r²SCAN shifted to the HSE06 gap predicts that InPO₄ (space group I4₁/amd, no. 141) has a lowest photon energy with direct absorption coefficient α_dir ≥ 1 μm⁻¹ of 6.35 eV, a theoretical onset energy in excess of the band gap Eg of 1.21 eV, a lowest photon energy with direct absorption coefficient α_dir ≥ 10 μm⁻¹ of 6.77 eV, an α_dir(589 nm) of 0.00 per μm and an ideal PCE at 0.5 μm absorber thickness (direct transitions only) of 0.0 %.
r²SCAN+rVV10 shifted to the HSE06 gap gives YICl (space group C2/m, no. 12) a nb(589 nm) of 1.28, a refractive index nearly perpendicular to (100) at a wavelength of 589 nm of 2.13 and a refractive index at 6° from [001] at a wavelength of 589 nm of 3.50.
r²SCAN predicts that Rh₃Pd (space group P4/mmm, no. 123) has an ε″ (interband, 0.5 eV) of 254, an ε″ (interband, 0.75 eV) of 122, an ε″ (interband, 1 eV) of 67, an ε″ (interband, 1.25 eV) of 47, an ε″ (interband, 1.5 eV) of 41 and an ε″ (interband, 2 eV) of 26.
r²SCAN+rVV10 predicts that Si₂C₃H₆Cl₄ (space group P1̄, no. 2) has a 3p-projected electron count per Si site in the occupied bands of 1.9, a 2p-projected electron count per C site in the occupied bands of 3.6, an occupied C 2p band center relative to the valence band maximum of -3.62 eV, a 1s-projected electron count per H site in the occupied bands of 0.7, an occupied H 1s band center relative to the valence band maximum of -5.24 eV and a 3p-projected electron count per Cl site in the occupied bands of 5.4.
r²SCAN+rVV10 predicts that NaSrBiSe₃ (space group P2₁/m, no. 11) has an energy separation between the two highest valence bands of 0.11 eV.
r²SCAN+rVV10 predicts that CaInNpCl6 (space group P-31c) has a NV (300 K) of 1.6e+21 cm^-3, a spacing between the uppermost valence band and the next one of like spin of 0.00 eV and an energy distance to the opposite-spin VBM of 0.95 eV.
r²SCAN+rVV10 gives Rb₂GdErS₄ (space group P3̄m1, no. 164) an average volume per atom of 26.9 Å³ per atom.
r²SCAN predicts that CaPd₃In₆ (space group P2₁/m, no. 11) has a 4d-projected electron count per Pd site in the occupied bands of 9.4, an EF-referenced center of mass of the occupied Pd 4d partial DOS of -3.35 eV, a 5s-projected electron count per In site in the occupied bands of 1.2, an EF-referenced center of mass of the occupied In 5s partial DOS of -5.63 eV, a 5p-projected electron count per In site in the occupied bands of 2.0 and an EF-referenced center of mass of the occupied In 5p partial DOS of -3.15 eV.
r²SCAN+rVV10 gives BePo (space group P6₃mc, no. 186) a density of states effective mass for electrons of 2.2 m0, an effective density of states at the conduction band edge at 300 K of 8.4e+19 cm^-3, an E_CB2 − E_CB1 of 0.09 eV, a hole effective mass mh* of 0.52 m0, a density-of-states mass md* for holes of 0.84 m0 and a NV (300 K) of 1.9e+19 cm^-3.
r²SCAN gives Sc4RuCu2 (space group R-3m) a nearest-neighbour bond length d(Sc–Cu) of 2.68 Å and a nearest-neighbour bond length d(Sc–Ru) of 2.73 Å.
r²SCAN shifted to the HSE06 gap predicts that Cu₃In₃Ta₂S₈ (space group C2, no. 5) has a refractive index at 47° from [001] at a wavelength of 589 nm of 2.75, a refractive index n at 41° from [100] (λ = 589 nm) of 2.83 and a nb(589 nm) of 2.87.
r²SCAN predicts that CeAuSn (space group P63mc) has an unsigned on-site spin magnetic moment (Ce, w/ SOC) of 1.02 μB.